| Formula | Symmetry | Case | Functional | Remark | Surface energy referenced to the bulk and molecular H2 [J/m²] |
|---|---|---|---|---|---|
| hexagonal-diamond Ge | - | (10-10) facet, 10.4 Å film, hydrogen-capped | WC | doubtful: it includes the strain energy of another functional's geometry | 0.237 |
| trigonal SiGe | P-3m1 | (11-20) facet, 7.9 Å film, hydrogen-capped | PBEsol | doubtful: it includes the strain energy of another functional's geometry | 0.251 |
| 2H-SiC | P63mc | (10-10) facet, 10.7 Å film, hydrogen-capped | PET-OMat-S (machine-learned potential) | - | -0.151 |